formula, symmetry, theory, formation energy from the elements [eV atom⁻¹], experiment
Sc₂O₃, R3̄c, DFT (r2SCAN), -3.8, Sc2O3 (Ia-3): formation enthalpy -1908.7 kJ/mol (298 K)
BaAg₂SiS₄, I222, r²SCAN+rVV10, -1.1, -
RbGeIBr₂, Pmc2₁, r²SCAN+rVV10, -1.1, -
YPd₂Si, Pnma, DFT (r2SCAN), -1.0, -
RbAuN₄, I4/mmm, DFT (r2SCAN), 0.0, -
SrGa₂, I4₁/amd, DFT (r2SCAN), -0.6, -
Ca₃Be₂Al₇, R3̄m, DFT (PBEsol), -0.2, -
CaMg₄Pb₂Ge, R3̄m, DFT (r2SCAN), -0.3, -
Li₂CoF₄, C2/m, r²SCAN+U, -2.8, -
Zr₅Co₃Cu, I4mm, DFT (r2SCAN), -0.2, -
Mg₆Ga₂Sn, P6̄2m, DFT (r2SCAN), -0.1, -
La₆YTh, Fm3̄m, DFT (r2SCAN), 0.0, -
In₂TaMoS₄, P6̄m2, rev-vdW-DF2, -0.8, -
Ga₂OSe₂, Cm, r²SCAN+rVV10, -1.1, -
KVBr₆, I4̄, r²SCAN+rVV10, -1.0, -
Cs₂SrP₆, P6/m, r²SCAN+rVV10, -0.7, -